Computed values

Compound, System, Method, Remark, in-plane IR intensity per cell (x + y) [km/mol]
otherwise hydrogen-terminated Si(110) surface, "band of the bend of H bonded to Ge and Si (the higher in wavenumber of 2 such; one mode per cell) at the reacting site after the step GeH3* → GeH* + H2(g) (at two bonded surface atoms (Si-GeH3 and Si-H)), 1.3 nm² cell", DFT-PBEsol, "not checked against measurements; the product may have lower forms; rough, from few k-points", 360